{"formula": "B5N3As2", "sg": "Cm", "case": "+1% biaxial strain in the (001) plane", "xc": "MACE-MPA-0 (machine-learned potential)", "remark": "doubtful: it relaxed to a cell whose proportions differ from the given one's by over 8%", "strain energy [meV/atom]": 1.736, "average in-plane stress (tensile positive) [GPa]": 3.172}
{"formula": "elemental nitrogen", "sg": "P63/mmc", "case": "(0001) biaxial strain, ε = -2%", "xc": "PET-OMat-S+D3(BJ) (machine-learned potential)", "strain energy [meV/atom]": 0.440, "average in-plane stress (tensile positive) [GPa]": -0.198}
{"formula": "NbSe2Cl2", "case": "freestanding sheet, uniaxial strain of +2% in the sheet plane, transverse to the shortest primitive vector", "xc": "r2SCAN meta-GGA", "strain energy [meV/atom]": 2.331, "uniaxial stress (tension positive) [N/m]": 1.107}
{"formula": "Zr2Hf2PtSe10", "sg": "P3m1", "case": "under uniaxial strain of -1.5% in the [11-20] direction", "xc": "r2SCAN+rVV10", "strain energy [meV/atom]": 2.194, "σ (uniaxial, tension positive) [GPa]": -1.867}
{"formula": "Ga4AlSb5", "sg": "Cm", "case": "+1.6% biaxial (11-20) strain at constant perpendicular cell length", "xc": "DFT (PBEsol)", "strain energy [meV/atom]": 5.214, "average in-plane stress (tensile positive) [GPa]": 1.855}
{"formula": "CaGe2O5", "sg": "P-1", "case": "-2.25% biaxial strain in the (001) plane", "xc": "rigid-ion Morse (force field)", "remark": "doubtful", "strain energy [meV/atom]": 10.05, "average in-plane stress (tensile positive) [GPa]": -6.311}
{"formula": "stannic sulfide", "case": "freestanding sheet, both in-plane lattice constants changed by +3%", "xc": "r2SCAN meta-GGA", "strain energy [meV/atom]": 19.71, "mean in-plane stress (σxx + σyy)/2 (negative in compression) [N/m]": 2.578}
{"formula": "Mn4FePtNi4", "sg": "P4mm", "case": "-0.8% biaxial strain in the (001) plane", "xc": "PET-OMat-S (machine-learned potential)", "remark": "doubtful: it relaxed to a cell whose proportions differ from the given one's by over 8%", "strain energy [meV/atom]": 0.039, "average in-plane stress (tensile positive) [GPa]": -0.083}
{"formula": "Bi3SbSeTe5", "sg": "R3m", "case": "(0001) biaxial strain, ε = +3%", "xc": "GFN1-xTB (tight binding)", "strain energy [meV/atom]": 10.10, "average in-plane stress (tensile positive) [GPa]": 1.813}
{"formula": "CsPbBr3", "sg": "P4/mbm", "case": "-3% uniaxial strain along [100], other dimensions held", "xc": "PET-MAD-S 1.6 (machine-learned potential)", "strain energy [meV/atom]": 3.519, "σ (uniaxial, tension positive) [GPa]": -0.912}
{"formula": "Ta4Mo3", "sg": "I4/mmm", "case": "under uniaxial strain of -2% in the [100] direction", "xc": "EAM (force field)", "strain energy [meV/atom]": 3.916, "σ (uniaxial, tension positive) [GPa]": -3.699}
{"formula": "Ni4Pt4Cu", "sg": "I4/mmm", "case": "+3% biaxial strain in the (110) plane", "xc": "MACE-MPA-0 (machine-learned potential)", "strain energy [meV/atom]": 12.90, "average in-plane stress (tensile positive) [GPa]": 4.699}
{"formula": "TiAu2", "sg": "I4/mmm", "case": "(110) biaxial strain, ε = +0.75%", "xc": "DFT (PBEsol)", "remark": "doubtful", "strain energy [meV/atom]": 1.836}
{"formula": "Cr2Co3Sn2", "sg": "R3m", "case": "-1% biaxial strain in the (0001) plane", "xc": "CHGNet 0.3.0 (machine-learned potential)", "strain energy [meV/atom]": 1.339, "average in-plane stress (tensile positive) [GPa]": -1.463}
{"formula": "Zn2OCl2", "sg": "Fddd", "case": "ε = +1.5% along [001], all other strain components zero", "xc": "DFT (PBEsol)", "strain energy [meV/atom]": 1.554, "σ (uniaxial, tension positive) [GPa]": 2.124}
{"formula": "Na3Ba3Sb2Bi", "sg": "P-62m", "case": "strained +2.4% in shear between [11-20] and [0001]", "xc": "PET-OMAD-S (machine-learned potential)", "strain energy [meV/atom]": 1.347, "shearing stress [GPa]": 0.523}
{"formula": "Ca2WSeO8", "sg": "P2/c", "case": "ε = +2.25% along [100], all other strain components zero", "xc": "PET-OMAD-S+D3(BJ) (machine-learned potential)", "strain energy [meV/atom]": 2.822, "σ (uniaxial, tension positive) [GPa]": 3.223}
{"formula": "cubic BaTiO3", "sg": "Pm-3m", "case": "-2.4% biaxial strain in the (001) plane", "xc": "rigid-ion Morse (force field)", "strain energy [meV/atom]": 10.41, "average in-plane stress (tensile positive) [GPa]": -5.632}
{"formula": "Mn5Fe", "sg": "Cm", "case": "(100) biaxial strain, ε = -1.6%", "xc": "PET-OMat-S (machine-learned potential)", "strain energy [meV/atom]": 6.914, "average in-plane stress (tensile positive) [GPa]": -6.674}
{"formula": "Ba3Sr3Pb2SbGe3", "sg": "C2", "case": "-2% biaxial strain in the (010) plane", "xc": "SevenNet-l3i5 (machine-learned potential)", "strain energy [meV/atom]": 4.424, "average in-plane stress (tensile positive) [GPa]": -1.036}
{"formula": "PbCd3SeTe3", "sg": "Pmm2", "case": "+1% biaxial strain in the (001) plane, other dimensions held", "xc": "PET-OMat-S (machine-learned potential)", "strain energy [meV/atom]": 1.552, "average in-plane stress (tensile positive) [GPa]": 0.648}
{"formula": "C3Si", "sg": "Pmma", "case": "(001) biaxial strain, ε = +4.5%", "xc": "rSCAN", "strain energy [meV/atom]": 55.93, "average in-plane stress (tensile positive) [GPa]": 24.25}
{"formula": "Ag2Cu4Pt", "sg": "Imm2", "case": "under uniaxial strain of +1.2% in the [100] direction", "xc": "PET-OMAD-S (machine-learned potential)", "strain energy [meV/atom]": 0.679, "σ (uniaxial, tension positive) [GPa]": 1.335}
{"formula": "PbHfS3", "sg": "R-3", "case": "+2.25% shear strain between [11-20] and [0001]", "xc": "DFT (PBEsol)", "strain energy [meV/atom]": 0.757, "shearing stress [GPa]": 0.443}
{"formula": "LaH2Br", "sg": "R-3m", "case": "strained +0.75% in shear between [11-20] and [0001]", "xc": "PET-OMat-S+D3(BJ) (machine-learned potential)", "strain energy [meV/atom]": 0.039, "shearing stress [GPa]": 0.086}
{"formula": "Ba6SnO8", "sg": "Fm-3m", "case": "+3% biaxial (001) strain at constant perpendicular cell length", "xc": "r2SCAN meta-GGA", "remark": "doubtful: two programs disagree under PBEsol", "strain energy [meV/atom]": 18.41}
{"formula": "MgCdGe", "sg": "F-43m", "case": "under uniaxial strain of +1.5% in the [111] direction", "xc": "HSE06 hybrid DFT", "strain energy [meV/atom]": 1.053, "σ (uniaxial, tension positive) [GPa]": 1.423}
{"formula": "TiVO4", "sg": "I41md", "case": "under uniaxial strain of -1% in the [100] direction", "xc": "MACE-MPA-0 (machine-learned potential)", "strain energy [meV/atom]": 0.957, "σ (uniaxial, tension positive) [GPa]": -3.057}
{"formula": "HfTiMo2N2", "sg": "Pm", "case": "strained +6.75% in shear between [001] and [010]", "xc": "MACE-MPA-0 (machine-learned potential)", "strain energy [meV/atom]": 16.08, "shearing stress [GPa]": 6.081}
{"formula": "Cu2GaAlO4", "sg": "P-3m1", "case": "(0001) biaxial strain, ε = +1.6%", "xc": "r2SCAN meta-GGA", "strain energy [meV/atom]": 5.046, "average in-plane stress (tensile positive) [GPa]": 5.037}
{"formula": "PuAl3", "sg": "Pm-3m", "case": "+4.5% biaxial strain in the (001) plane, other dimensions held", "xc": "MACE-MPA-0 (machine-learned potential)", "strain energy [meV/atom]": 40.08, "average in-plane stress (tensile positive) [GPa]": 6.569}
{"formula": "Fe3CoNi8", "sg": "Cmmm", "case": "(001) biaxial strain, ε = +1%", "xc": "PET-OMat-S (machine-learned potential)", "strain energy [meV/atom]": 1.695, "average in-plane stress (tensile positive) [GPa]": 2.382}